Relaxed structures from a DFT study of Ni at the Σ17 (530)[001] symmetric tilt grain boundary in bcc Mo

They can include metastable forms and reference structures, such as a clean host or a free molecule. Learned potentials proposed many of the starting structures, and made any amorphous part.

A periodic cell (143 Mo and 1 Ni atoms), relaxed in r2SCAN with the first 24 atoms held:
144
Lattice="9.4523 0 0 4.7262 9.186 0 0 0 26.3686" pbc="T T T"
Mo 3.284 4.9 0.523
Mo 6.435 4.9 0.523
Mo 9.585 4.9 0.523
Mo 4.811 7.105 0.649
Mo 7.962 7.105 0.649
Mo 11.112 7.105 0.649
Mo 2.116 0.154 1.606
Mo 5.267 0.154 1.606
Mo 8.418 0.154 1.606
Mo 3.649 2.293 1.946
Mo 6.8 2.293 1.946
Mo 9.951 2.293 1.946
Mo 6.012 6.886 24.422
Mo 9.163 6.886 24.422
Mo 12.314 6.886 24.422
Mo 4.479 4.747 24.763
Mo 7.63 4.747 24.763
Mo 10.781 4.747 24.763
Mo 2.448 2.512 25.72
Mo 5.598 2.512 25.72
Mo 8.749 2.512 25.72
Mo 0.921 0.307 25.845
Mo 4.072 0.307 25.845
Mo 7.223 0.307 25.845
Mo 5.051 4.436 2.587
Mo 8.202 4.435 2.587
Mo 11.352 4.436 2.587
Mo 3.486 6.628 3.049
Mo 6.638 6.628 3.049
Mo 9.788 6.628 3.047
Mo 5.146 8.743 3.647
Mo 8.298 8.745 3.651
Mo 11.447 8.745 3.651
Mo 1.993 1.756 4.185
Mo 5.144 1.756 4.186
Mo 8.295 1.756 4.186
Mo 3.544 3.896 4.71
Mo 6.694 3.895 4.709
Mo 9.845 3.898 4.71
Mo 5.115 6.057 5.247
Mo 8.267 6.058 5.248
Mo 11.416 6.058 5.248
Mo 6.702 8.21 5.801
Mo 9.853 8.208 5.805
Mo 13.002 8.207 5.804
Mo 3.553 1.181 6.333
Mo 6.703 1.183 6.33
Mo 9.851 1.182 6.327
Mo 1.966 3.339 6.885
Mo 5.117 3.337 6.889
Mo 8.269 3.342 6.883
Mo 3.544 5.5 7.409
Mo 6.696 5.501 7.404
Mo 9.849 5.507 7.417
Mo 5.132 7.651 7.963
Mo 8.286 7.652 7.964
Mo 11.434 7.656 7.97
Mo 1.982 0.63 8.504
Mo 5.14 0.624 8.524
Mo 8.283 0.633 8.501
Mo 3.527 2.751 9.04
Mo 6.668 2.764 9.033
Mo 9.824 2.765 9.03
Mo 8.241 4.971 9.546
Mo 5.088 4.962 9.553
Mo 11.391 4.969 9.553
Mo 6.766 7.079 10.154
Mo 9.934 7.106 10.211
Mo 13.06 7.094 10.155
Mo 0.486 0.08 10.605
Mo 3.649 0.055 10.621
Mo 6.774 0.089 10.646
Mo 1.84 2.236 11.284
Mo 4.99 2.173 11.342
Mo 8.142 2.227 11.276
Mo 3.39 4.364 11.568
Mo 6.527 4.37 11.575
Mo 9.666 4.389 11.585
Mo 8.597 6.634 12.529
Mo 5.478 6.609 12.607
Mo 13.297 8.799 12.648
Mo 11.818 6.58 12.701
Ni 10.292 8.664 12.661
Mo 6.999 8.836 12.651
Mo 4.545 4.281 13.716
Mo 7.7 4.278 13.713
Mo 10.854 4.281 13.709
Mo 2.955 2.115 13.933
Mo 6.115 2.065 13.896
Mo 9.269 2.105 13.91
Mo 8.944 9.105 14.638
Mo 5.763 9.083 14.754
Mo 12.083 9.081 14.755
Mo 4.243 6.925 15.142
Mo 7.406 6.951 15.111
Mo 10.529 6.95 15.085
Mo 5.962 4.789 15.747
Mo 2.806 4.796 15.757
Mo 9.108 4.788 15.753
Mo 4.376 2.593 16.234
Mo 7.521 2.581 16.225
Mo 10.673 2.584 16.235
Mo 2.747 0.459 16.779
Mo 5.868 0.45 16.776
Mo 9.036 0.458 16.814
Mo 5.891 7.455 17.339
Mo 9.037 7.465 17.315
Mo 12.186 7.457 17.343
Mo 4.336 5.305 17.88
Mo 7.487 5.305 17.87
Mo 10.634 5.309 17.866
Mo 2.762 3.136 18.409
Mo 5.912 3.134 18.404
Mo 9.062 3.136 18.412
Mo 1.181 0.978 18.961
Mo 4.326 0.977 18.955
Mo 7.474 0.979 18.959
Mo 4.327 8.003 19.491
Mo 7.48 8.002 19.48
Mo 10.626 8.001 19.484
Mo 5.911 5.837 20.043
Mo 9.061 5.841 20.038
Mo 12.211 5.838 20.043
Mo 4.334 3.666 20.571
Mo 7.485 3.669 20.571
Mo 10.635 3.671 20.57
Mo 2.751 1.511 21.122
Mo 5.902 1.511 21.123
Mo 9.052 1.512 21.127
Mo 5.903 8.533 21.662
Mo 9.053 8.534 21.66
Mo 12.203 8.534 21.662
Mo 4.357 6.384 22.187
Mo 7.509 6.385 22.187
Mo 10.658 6.385 22.189
Mo 2.786 4.182 22.715
Mo 5.937 4.182 22.716
Mo 9.087 4.184 22.715
Mo 1.119 2.057 23.322
Mo 4.27 2.057 23.322
Mo 7.422 2.057 23.323
Mo 7.414 9.048 23.78
Mo 10.564 9.049 23.782
Mo 13.715 9.047 23.783

A periodic cell (144 Mo and 1 Ni atoms), relaxed in r2SCAN with the first 24 atoms held:
145
Lattice="9.4523 0 0 4.7262 9.186 0 0 0 26.3686" pbc="T T T"
Mo 3.284 4.9 0.523
Mo 6.435 4.9 0.523
Mo 9.585 4.9 0.523
Mo 4.811 7.105 0.649
Mo 7.962 7.105 0.649
Mo 11.112 7.105 0.649
Mo 2.116 0.154 1.606
Mo 5.267 0.154 1.606
Mo 8.418 0.154 1.606
Mo 3.649 2.293 1.946
Mo 6.8 2.293 1.946
Mo 9.951 2.293 1.946
Mo 6.012 6.886 24.422
Mo 9.163 6.886 24.422
Mo 12.314 6.886 24.422
Mo 4.479 4.747 24.763
Mo 7.63 4.747 24.763
Mo 10.781 4.747 24.763
Mo 2.448 2.512 25.72
Mo 5.598 2.512 25.72
Mo 8.749 2.512 25.72
Mo 0.921 0.307 25.845
Mo 4.072 0.307 25.845
Mo 7.223 0.307 25.845
Mo 5.058 4.43 2.572
Mo 8.211 4.43 2.572
Mo 11.36 4.429 2.57
Mo 3.498 6.626 3.027
Mo 6.649 6.623 3.024
Mo 9.8 6.625 3.027
Mo 5.161 8.738 3.628
Mo 8.313 8.736 3.626
Mo 11.463 8.739 3.629
Mo 2.013 1.755 4.162
Mo 5.166 1.753 4.163
Mo 8.313 1.753 4.163
Mo 3.567 3.897 4.683
Mo 6.718 3.896 4.684
Mo 9.866 3.897 4.682
Mo 5.142 6.052 5.214
Mo 8.29 6.053 5.218
Mo 11.443 6.054 5.213
Mo 6.729 8.194 5.754
Mo 9.881 8.201 5.77
Mo 13.031 8.204 5.771
Mo 3.586 1.173 6.277
Mo 6.737 1.178 6.289
Mo 9.884 1.177 6.289
Mo 2.004 3.346 6.835
Mo 5.16 3.34 6.847
Mo 8.302 3.339 6.847
Mo 3.583 5.508 7.369
Mo 6.734 5.499 7.371
Mo 9.882 5.499 7.374
Mo 5.174 7.644 7.913
Mo 8.327 7.643 7.919
Mo 11.479 7.65 7.917
Mo 2.031 0.601 8.412
Mo 5.186 0.621 8.458
Mo 8.331 0.624 8.465
Mo 3.603 2.779 8.925
Mo 6.729 2.762 8.995
Mo 9.875 2.767 8.962
Mo 5.143 4.972 9.52
Mo 8.286 4.96 9.525
Mo 11.437 4.989 9.496
Mo 3.659 7.088 10.124
Mo 6.804 7.072 10.113
Mo 9.963 7.066 10.129
Mo 0.542 0.058 10.541
Mo 3.698 0.063 10.554
Mo 6.835 0.054 10.574
Mo 2.116 2.264 10.946
Mo 8.167 2.22 11.227
Mo 5.066 2.225 11.284
Mo 9.717 4.34 11.544
Mo 3.437 4.415 11.528
Mo 6.568 4.374 11.579
Mo 8.636 6.586 12.474
Mo 5.471 6.65 12.57
Mo 7.092 8.762 12.645
Ni 10.25 1.583 12.668
Mo 13.325 8.789 12.653
Mo 10.199 8.852 12.656
Mo 11.785 6.557 12.76
Mo 10.784 4.223 13.742
Mo 4.497 4.296 13.724
Mo 7.642 4.354 13.776
Mo 2.938 2.119 14.031
Mo 6.002 2.13 13.954
Mo 8.883 2.147 14.381
Mo 5.725 9.115 14.759
Mo 8.89 9.084 14.76
Mo 12.021 9.102 14.775
Mo 4.198 6.949 15.156
Mo 10.494 6.928 15.156
Mo 7.342 6.951 15.165
Mo 2.744 4.808 15.772
Mo 5.89 4.816 15.794
Mo 9.052 4.835 15.831
Mo 4.302 2.606 16.292
Mo 10.607 2.613 16.331
Mo 7.413 2.621 16.379
Mo 2.678 0.466 16.836
Mo 8.98 0.439 16.89
Mo 5.824 0.458 16.853
Mo 5.839 7.476 17.374
Mo 8.986 7.477 17.383
Mo 12.141 7.468 17.378
Mo 4.286 5.323 17.913
Mo 7.435 5.328 17.926
Mo 10.594 5.32 17.918
Mo 2.72 3.149 18.456
Mo 5.861 3.151 18.464
Mo 9.019 3.152 18.474
Mo 1.136 0.983 19.008
Mo 4.282 0.985 19.008
Mo 7.433 0.979 19.023
Mo 4.29 8.003 19.538
Mo 7.439 8.011 19.524
Mo 10.59 8.007 19.526
Mo 12.18 5.849 20.074
Mo 5.874 5.851 20.074
Mo 9.028 5.85 20.079
Mo 4.301 3.676 20.604
Mo 7.452 3.676 20.61
Mo 10.607 3.677 20.608
Mo 2.722 1.515 21.159
Mo 5.869 1.515 21.163
Mo 9.023 1.516 21.161
Mo 5.878 8.538 21.691
Mo 9.028 8.54 21.69
Mo 12.178 8.537 21.692
Mo 4.338 6.387 22.21
Mo 7.49 6.391 22.209
Mo 10.64 6.389 22.21
Mo 2.771 4.184 22.732
Mo 5.923 4.185 22.732
Mo 9.075 4.184 22.734
Mo 1.103 2.06 23.346
Mo 4.252 2.06 23.343
Mo 7.404 2.06 23.346
Mo 7.402 9.046 23.8
Mo 10.552 9.046 23.802
Mo 13.704 9.046 23.799

A periodic cell (143 Mo and 1 Ni atoms), relaxed in r2SCAN with the first 24 atoms held:
144
Lattice="9.4523 0 0 4.7262 9.186 0 0 0 26.3686" pbc="T T T"
Mo 3.284 4.9 0.523
Mo 6.435 4.9 0.523
Mo 9.585 4.9 0.523
Mo 4.811 7.105 0.649
Mo 7.962 7.105 0.649
Mo 11.112 7.105 0.649
Mo 2.116 0.154 1.606
Mo 5.267 0.154 1.606
Mo 8.418 0.154 1.606
Mo 3.649 2.293 1.946
Mo 6.8 2.293 1.946
Mo 9.951 2.293 1.946
Mo 6.012 6.886 24.422
Mo 9.163 6.886 24.422
Mo 12.314 6.886 24.422
Mo 4.479 4.747 24.763
Mo 7.63 4.747 24.763
Mo 10.781 4.747 24.763
Mo 2.448 2.512 25.72
Mo 5.598 2.512 25.72
Mo 8.749 2.512 25.72
Mo 0.921 0.307 25.845
Mo 4.072 0.307 25.845
Mo 7.223 0.307 25.845
Mo 5.053 4.437 2.584
Mo 8.204 4.44 2.589
Mo 11.354 4.441 2.589
Mo 3.491 6.634 3.046
Mo 6.64 6.632 3.046
Mo 9.792 6.633 3.047
Mo 8.301 8.749 3.649
Mo 11.452 8.75 3.65
Mo 5.149 8.753 3.652
Mo 1.994 1.762 4.183
Mo 5.147 1.761 4.186
Mo 8.298 1.764 4.186
Mo 3.548 3.905 4.707
Mo 6.701 3.905 4.709
Mo 9.85 3.903 4.707
Mo 5.122 6.066 5.241
Mo 8.271 6.066 5.247
Mo 11.423 6.067 5.247
Mo 6.71 8.219 5.797
Mo 9.86 8.215 5.803
Mo 13.011 8.221 5.801
Mo 3.564 1.191 6.322
Mo 6.715 1.196 6.329
Mo 9.863 1.203 6.34
Mo 1.974 3.348 6.881
Mo 5.129 3.349 6.881
Mo 8.277 3.354 6.893
Mo 3.563 5.517 7.391
Mo 6.707 5.514 7.402
Mo 9.855 5.51 7.412
Mo 5.145 7.668 7.952
Mo 8.299 7.659 7.957
Mo 11.446 7.67 7.965
Mo 1.993 0.643 8.498
Mo 5.154 0.638 8.502
Mo 8.294 0.652 8.51
Mo 3.539 2.775 9.018
Mo 6.696 2.787 9.042
Mo 9.834 2.819 9.081
Mo 5.094 4.98 9.537
Mo 11.425 4.987 9.509
Mo 8.244 4.994 9.57
Mo 9.934 7.05 10.172
Mo 6.781 7.077 10.157
Mo 13.078 7.094 10.16
Mo 0.503 0.099 10.596
Mo 3.662 0.068 10.587
Mo 6.806 0.115 10.621
Mo 1.831 2.223 11.29
Mo 4.998 2.248 11.272
Mo 8.223 2.337 11.308
Ni 9.859 4.518 11.391
Mo 3.36 4.382 11.56
Mo 6.5 4.4 11.573
Mo 5.477 6.673 12.563
Mo 7.03 8.829 12.645
Mo 8.701 6.573 12.726
Mo 11.812 6.617 12.691
Mo 10.133 8.796 12.656
Mo 13.298 8.853 12.652
Mo 10.736 4.239 13.606
Mo 4.529 4.295 13.691
Mo 7.702 4.265 13.676
Mo 2.935 2.138 13.891
Mo 6.116 2.095 13.877
Mo 9.246 2.066 13.979
Mo 5.775 9.059 14.76
Mo 8.909 9.092 14.767
Mo 12.063 9.08 14.773
Mo 4.223 6.915 15.122
Mo 7.38 6.919 15.116
Mo 10.523 6.919 15.13
Mo 2.764 4.775 15.692
Mo 5.938 4.77 15.741
Mo 9.095 4.778 15.726
Mo 4.353 2.588 16.22
Mo 7.505 2.579 16.234
Mo 10.659 2.585 16.228
Mo 2.715 0.448 16.816
Mo 9.018 0.444 16.822
Mo 5.862 0.451 16.817
Mo 5.867 7.436 17.347
Mo 9.019 7.441 17.345
Mo 12.172 7.437 17.345
Mo 4.309 5.293 17.864
Mo 7.467 5.293 17.864
Mo 10.617 5.292 17.862
Mo 2.744 3.136 18.403
Mo 5.894 3.131 18.409
Mo 9.046 3.13 18.408
Mo 1.16 0.971 18.967
Mo 4.311 0.972 18.967
Mo 7.461 0.971 18.967
Mo 4.314 7.99 19.492
Mo 7.463 7.989 19.492
Mo 10.615 7.991 19.492
Mo 5.895 5.828 20.044
Mo 9.048 5.83 20.044
Mo 12.199 5.83 20.042
Mo 4.32 3.662 20.569
Mo 7.472 3.664 20.571
Mo 10.623 3.664 20.571
Mo 2.74 1.507 21.125
Mo 5.891 1.506 21.127
Mo 9.042 1.506 21.126
Mo 5.894 8.528 21.666
Mo 9.044 8.529 21.666
Mo 12.194 8.528 21.666
Mo 4.35 6.379 22.188
Mo 7.501 6.38 22.191
Mo 10.652 6.379 22.189
Mo 2.78 4.179 22.716
Mo 5.931 4.179 22.717
Mo 9.082 4.179 22.717
Mo 1.114 2.056 23.325
Mo 4.265 2.055 23.325
Mo 7.416 2.056 23.326
Mo 7.41 9.046 23.783
Mo 10.561 9.044 23.783
Mo 13.712 9.044 23.783

A periodic cell (144 Mo and 1 Ni atoms), relaxed in r2SCAN with the first 24 atoms held:
145
Lattice="9.4523 0 0 4.7262 9.186 0 0 0 26.3686" pbc="T T T"
Mo 3.284 4.9 0.523
Mo 6.435 4.9 0.523
Mo 9.585 4.9 0.523
Mo 4.811 7.105 0.649
Mo 7.962 7.105 0.649
Mo 11.112 7.105 0.649
Mo 2.116 0.154 1.606
Mo 5.267 0.154 1.606
Mo 8.418 0.154 1.606
Mo 3.649 2.293 1.946
Mo 6.8 2.293 1.946
Mo 9.951 2.293 1.946
Mo 6.012 6.886 24.422
Mo 9.163 6.886 24.422
Mo 12.314 6.886 24.422
Mo 4.479 4.747 24.763
Mo 7.63 4.747 24.763
Mo 10.781 4.747 24.763
Mo 2.448 2.512 25.72
Mo 5.598 2.512 25.72
Mo 8.749 2.512 25.72
Mo 0.921 0.307 25.845
Mo 4.072 0.307 25.845
Mo 7.223 0.307 25.845
Mo 5.041 4.423 2.571
Mo 8.19 4.42 2.568
Mo 11.343 4.424 2.57
Mo 3.473 6.617 3.029
Mo 6.62 6.616 3.029
Mo 9.773 6.618 3.026
Mo 5.129 8.727 3.629
Mo 8.281 8.728 3.629
Mo 11.433 8.726 3.627
Mo 1.969 1.74 4.165
Mo 5.12 1.742 4.168
Mo 8.271 1.738 4.169
Mo 3.518 3.881 4.69
Mo 6.667 3.88 4.688
Mo 9.819 3.873 4.676
Mo 5.084 6.035 5.215
Mo 8.232 6.03 5.205
Mo 11.388 6.034 5.214
Mo 6.665 8.18 5.77
Mo 9.819 8.187 5.761
Mo 12.972 8.178 5.771
Mo 3.517 1.166 6.295
Mo 6.667 1.159 6.295
Mo 9.819 1.156 6.292
Mo 1.925 3.307 6.842
Mo 5.072 3.322 6.857
Mo 8.226 3.309 6.85
Mo 9.792 5.454 7.337
Mo 3.498 5.47 7.391
Mo 6.64 5.465 7.383
Mo 5.08 7.607 7.923
Mo 8.216 7.624 7.872
Mo 11.39 7.616 7.9
Mo 5.089 0.625 8.438
Mo 1.935 0.603 8.457
Mo 8.243 0.592 8.455
Mo 3.467 2.737 9.025
Mo 6.613 2.722 9.008
Mo 9.773 2.713 8.991
Mo 5.021 4.924 9.539
Mo 8.166 4.914 9.509
Mo 11.313 4.891 9.474
Mo 9.731 7.096 9.922
Mo 6.71 7.035 10.152
Mo 13.027 7.044 10.171
Mo 0.464 0.007 10.549
Mo 3.601 0.037 10.527
Mo 6.765 0.019 10.514
Mo 8.08 2.153 11.239
Mo 1.779 2.195 11.293
Mo 4.943 2.153 11.323
Mo 9.531 4.234 11.578
Mo 3.313 4.348 11.576
Mo 6.46 4.331 11.581
Ni 10.96 6.222 11.677
Mo 10.325 8.689 12.633
Mo 5.671 6.634 12.674
Mo 8.603 6.683 12.676
Mo 7.098 8.882 12.664
Mo 13.389 8.986 12.711
Mo 12.432 6.633 13.339
Mo 4.59 4.303 13.722
Mo 7.702 4.319 13.71
Mo 10.894 4.368 13.698
Mo 6.135 2.117 13.981
Mo 2.981 2.196 13.969
Mo 9.292 2.186 14.027
Mo 9.031 9.149 14.724
Mo 7.441 -0.001 14.845
Mo 5.872 9.179 14.792
Mo 7.479 6.982 15.162
Mo 4.414 7.001 15.328
Mo 10.636 6.998 15.255
Mo 2.867 4.822 15.812
Mo 6.019 4.821 15.787
Mo 9.166 4.847 15.764
Mo 4.426 2.64 16.28
Mo 7.581 2.649 16.285
Mo 10.733 2.66 16.279
Mo 2.808 0.508 16.834
Mo 5.935 0.507 16.865
Mo 9.105 0.518 16.878
Mo 5.958 7.506 17.404
Mo 9.092 7.507 17.383
Mo 12.244 7.506 17.419
Mo 4.393 5.334 17.941
Mo 7.543 5.343 17.914
Mo 10.687 5.342 17.921
Mo 5.961 3.175 18.45
Mo 9.113 3.184 18.448
Mo 2.811 3.171 18.458
Mo 1.225 1.021 19.002
Mo 4.368 1.017 19.002
Mo 7.52 1.019 19.01
Mo 4.372 8.035 19.539
Mo 7.522 8.035 19.523
Mo 10.666 8.034 19.535
Mo 5.949 5.864 20.084
Mo 9.098 5.867 20.078
Mo 12.248 5.865 20.082
Mo 4.366 3.692 20.608
Mo 7.516 3.696 20.604
Mo 10.666 3.695 20.605
Mo 2.78 1.532 21.155
Mo 5.93 1.534 21.157
Mo 9.081 1.536 21.157
Mo 5.926 8.556 21.687
Mo 9.077 8.555 21.689
Mo 12.225 8.555 21.691
Mo 4.381 6.401 22.213
Mo 7.534 6.402 22.211
Mo 10.682 6.401 22.213
Mo 2.802 4.193 22.733
Mo 5.955 4.194 22.735
Mo 9.104 4.195 22.733
Mo 1.132 2.067 23.344
Mo 4.283 2.067 23.346
Mo 7.434 2.067 23.344
Mo 7.422 9.052 23.797
Mo 10.572 9.054 23.796
Mo 13.723 9.052 23.798

A periodic cell (143 Mo and 1 Ni atoms), relaxed in r2SCAN with the first 24 atoms held:
144
Lattice="9.4523 0 0 4.7262 9.186 0 0 0 26.3686" pbc="T T T"
Mo 3.284 4.9 0.523
Mo 6.435 4.9 0.523
Mo 9.585 4.9 0.523
Mo 4.811 7.105 0.649
Mo 7.962 7.105 0.649
Mo 11.112 7.105 0.649
Mo 2.116 0.154 1.606
Mo 5.267 0.154 1.606
Mo 8.418 0.154 1.606
Mo 3.649 2.293 1.946
Mo 6.8 2.293 1.946
Mo 9.951 2.293 1.946
Mo 6.012 6.886 24.422
Mo 9.163 6.886 24.422
Mo 12.314 6.886 24.422
Mo 4.479 4.747 24.763
Mo 7.63 4.747 24.763
Mo 10.781 4.747 24.763
Mo 2.448 2.512 25.72
Mo 5.598 2.512 25.72
Mo 8.749 2.512 25.72
Mo 0.921 0.307 25.845
Mo 4.072 0.307 25.845
Mo 7.223 0.307 25.845
Mo 5.051 4.442 2.583
Mo 8.2 4.44 2.583
Mo 11.352 4.442 2.585
Mo 3.487 6.636 3.045
Mo 6.638 6.637 3.046
Mo 9.788 6.634 3.043
Mo 5.147 8.754 3.648
Mo 8.298 8.754 3.647
Mo 11.449 8.753 3.647
Mo 1.993 1.767 4.18
Mo 5.146 1.768 4.178
Mo 8.296 1.767 4.182
Mo 3.542 3.91 4.705
Mo 6.694 3.91 4.704
Mo 9.846 3.91 4.707
Mo 5.117 6.071 5.239
Mo 8.264 6.07 5.238
Mo 11.417 6.072 5.241
Mo 6.701 8.228 5.802
Mo 9.853 8.221 5.793
Mo 13.004 8.222 5.795
Mo 3.551 1.203 6.321
Mo 6.703 1.2 6.323
Mo 9.853 1.204 6.325
Mo 1.968 3.361 6.878
Mo 5.122 3.362 6.871
Mo 8.267 3.361 6.875
Mo 3.544 5.521 7.403
Mo 6.695 5.521 7.401
Mo 9.846 5.518 7.403
Mo 8.283 7.67 7.946
Mo 5.135 7.679 7.952
Mo 11.435 7.671 7.959
Mo 1.981 0.671 8.504
Mo 5.133 0.651 8.483
Mo 8.286 0.653 8.493
Mo 3.533 2.794 9.034
Mo 6.674 2.791 9.024
Mo 9.829 2.787 9.042
Mo 5.087 4.999 9.545
Mo 11.387 4.976 9.54
Mo 8.243 5.001 9.552
Mo 6.761 7.121 10.15
Mo 9.922 7.105 10.145
Mo 13.065 7.111 10.151
Mo 0.489 0.123 10.597
Mo 3.632 0.101 10.573
Mo 6.779 0.126 10.594
Ni 1.961 2.204 11.29
Mo 4.953 2.273 11.257
Mo 8.197 2.269 11.258
Mo 3.371 4.42 11.572
Mo 6.532 4.409 11.57
Mo 9.692 4.399 11.559
Mo 8.593 6.667 12.534
Mo 11.746 6.663 12.541
Mo 5.466 6.675 12.583
Mo 6.969 8.942 12.632
Mo 10.134 8.864 12.648
Mo 13.292 8.862 12.641
Mo 4.565 4.276 13.682
Mo 7.727 4.287 13.692
Mo 10.891 4.256 13.685
Mo 6.173 2.102 13.873
Mo 9.303 2.09 13.905
Mo 2.983 2.067 13.953
Mo 5.769 9.059 14.765
Mo 8.91 9.055 14.772
Mo 12.064 9.051 14.767
Mo 4.229 6.905 15.118
Mo 7.378 6.91 15.105
Mo 10.533 6.896 15.112
Mo 5.961 4.762 15.745
Mo 2.811 4.766 15.752
Mo 9.118 4.76 15.75
Mo 4.384 2.569 16.227
Mo 7.529 2.566 16.223
Mo 10.682 2.564 16.239
Mo 2.726 0.434 16.825
Mo 5.877 0.435 16.816
Mo 9.027 0.434 16.817
Mo 5.883 7.429 17.347
Mo 9.03 7.426 17.346
Mo 12.182 7.429 17.348
Mo 4.334 5.281 17.874
Mo 7.484 5.281 17.871
Mo 10.634 5.28 17.875
Mo 2.76 3.116 18.415
Mo 5.911 3.116 18.414
Mo 9.061 3.117 18.414
Mo 1.174 0.958 18.972
Mo 4.325 0.961 18.967
Mo 7.477 0.96 18.969
Mo 4.325 7.981 19.493
Mo 7.477 7.98 19.495
Mo 10.626 7.98 19.491
Mo 5.908 5.822 20.047
Mo 9.058 5.82 20.046
Mo 12.21 5.822 20.047
Mo 4.332 3.654 20.575
Mo 7.482 3.655 20.574
Mo 10.633 3.655 20.575
Mo 2.749 1.499 21.129
Mo 5.899 1.498 21.129
Mo 9.05 1.498 21.129
Mo 5.901 8.521 21.667
Mo 9.051 8.521 21.666
Mo 12.202 8.521 21.667
Mo 4.357 6.374 22.19
Mo 7.507 6.374 22.19
Mo 10.658 6.375 22.19
Mo 2.785 4.174 22.72
Mo 5.936 4.174 22.719
Mo 9.087 4.174 22.72
Mo 1.119 2.051 23.327
Mo 4.27 2.051 23.327
Mo 7.42 2.051 23.326
Mo 7.414 9.041 23.785
Mo 10.565 9.041 23.784
Mo 13.715 9.041 23.784

A periodic cell (143 Mo and 1 Ni atoms), relaxed in r2SCAN with the first 24 atoms held:
144
Lattice="9.4523 0 0 4.7262 9.186 0 0 0 26.3686" pbc="T T T"
Mo 3.284 4.9 0.523
Mo 6.435 4.9 0.523
Mo 9.585 4.9 0.523
Mo 4.811 7.105 0.649
Mo 7.962 7.105 0.649
Mo 11.112 7.105 0.649
Mo 2.116 0.154 1.606
Mo 5.267 0.154 1.606
Mo 8.418 0.154 1.606
Mo 3.649 2.293 1.946
Mo 6.8 2.293 1.946
Mo 9.951 2.293 1.946
Mo 6.012 6.886 24.422
Mo 9.163 6.886 24.422
Mo 12.314 6.886 24.422
Mo 4.479 4.747 24.763
Mo 7.63 4.747 24.763
Mo 10.781 4.747 24.763
Mo 2.448 2.512 25.72
Mo 5.598 2.512 25.72
Mo 8.749 2.512 25.72
Mo 0.921 0.307 25.845
Mo 4.072 0.307 25.845
Mo 7.223 0.307 25.845
Mo 5.049 4.441 2.585
Mo 8.201 4.441 2.584
Mo 11.351 4.441 2.586
Mo 3.484 6.635 3.046
Mo 6.633 6.636 3.044
Mo 9.786 6.634 3.043
Mo 5.146 8.75 3.645
Mo 11.447 8.75 3.649
Mo 8.298 8.751 3.65
Mo 1.992 1.761 4.179
Mo 5.144 1.764 4.183
Mo 8.294 1.763 4.178
Mo 3.543 3.905 4.702
Mo 6.693 3.904 4.702
Mo 9.844 3.912 4.713
Mo 5.112 6.068 5.243
Mo 8.265 6.07 5.241
Mo 11.416 6.071 5.243
Mo 6.699 8.22 5.793
Mo 9.853 8.216 5.796
Mo 13.004 8.22 5.794
Mo 3.554 1.194 6.322
Mo 6.706 1.192 6.322
Mo 9.854 1.193 6.322
Mo 5.116 3.349 6.882
Mo 1.967 3.355 6.872
Mo 8.268 3.353 6.869
Mo 3.543 5.517 7.398
Mo 6.695 5.516 7.395
Mo 9.847 5.541 7.422
Mo 5.135 7.673 7.955
Mo 8.283 7.67 7.97
Mo 11.438 7.67 7.964
Mo 5.136 0.615 8.498
Mo 1.98 0.65 8.491
Mo 8.277 0.651 8.491
Mo 3.526 2.779 9.022
Mo 6.665 2.785 9.015
Mo 9.824 2.791 9.011
Mo 5.089 5.005 9.534
Mo 8.234 4.984 9.51
Mo 11.392 4.993 9.52
Mo 6.803 7.107 10.151
Mo 13.023 7.109 10.151
Ni 9.89 7.048 10.254
Mo 0.488 0.115 10.594
Mo 3.65 0.092 10.589
Mo 6.789 0.12 10.6
Mo 5.004 2.265 11.243
Mo 8.163 2.294 11.245
Mo 1.838 2.286 11.259
Mo 9.704 4.477 11.523
Mo 3.385 4.421 11.553
Mo 6.534 4.427 11.562
Mo 5.458 6.68 12.544
Mo 10.111 8.761 12.604
Mo 7.002 8.873 12.625
Mo 13.271 8.867 12.637
Mo 11.793 6.635 12.681
Mo 8.669 6.566 12.807
Mo 4.575 4.296 13.692
Mo 7.716 4.269 13.699
Mo 10.85 4.295 13.684
Mo 6.171 2.066 13.84
Mo 9.339 2.094 13.829
Mo 3.024 2.115 13.878
Mo 5.781 9.061 14.761
Mo 8.936 9.088 14.76
Mo 12.072 9.06 14.773
Mo 4.241 6.919 15.123
Mo 7.378 6.927 15.136
Mo 10.54 6.922 15.155
Mo 2.81 4.774 15.74
Mo 9.113 4.769 15.746
Mo 5.962 4.763 15.755
Mo 4.382 2.579 16.224
Mo 7.532 2.564 16.22
Mo 10.681 2.579 16.218
Mo 2.734 0.448 16.813
Mo 5.88 0.447 16.82
Mo 9.035 0.446 16.813
Mo 5.885 7.435 17.354
Mo 9.034 7.441 17.352
Mo 12.191 7.436 17.357
Mo 4.333 5.288 17.875
Mo 7.486 5.288 17.874
Mo 10.636 5.286 17.876
Mo 2.76 3.127 18.409
Mo 5.912 3.123 18.413
Mo 9.062 3.124 18.411
Mo 1.178 0.97 18.966
Mo 4.329 0.969 18.968
Mo 7.48 0.968 18.968
Mo 4.329 7.989 19.492
Mo 7.478 7.988 19.495
Mo 10.631 7.988 19.495
Mo 9.062 5.827 20.048
Mo 12.212 5.824 20.049
Mo 5.911 5.824 20.05
Mo 4.333 3.659 20.575
Mo 7.485 3.66 20.574
Mo 10.635 3.659 20.575
Mo 2.749 1.504 21.127
Mo 5.901 1.504 21.129
Mo 9.051 1.503 21.127
Mo 5.903 8.527 21.665
Mo 9.053 8.526 21.667
Mo 12.204 8.526 21.667
Mo 4.358 6.378 22.191
Mo 7.509 6.378 22.192
Mo 10.659 6.377 22.191
Mo 2.787 4.176 22.719
Mo 5.937 4.177 22.72
Mo 9.088 4.176 22.719
Mo 1.121 2.053 23.326
Mo 4.272 2.053 23.326
Mo 7.423 2.054 23.326
Mo 7.414 9.043 23.784
Mo 10.565 9.044 23.784
Mo 13.716 9.044 23.784
